Computed values

In₂SeS, nanosheet, +1% equibiaxial in-plane strain
functional: PBE+D4
remark: doubtful
IP: 6.04 eV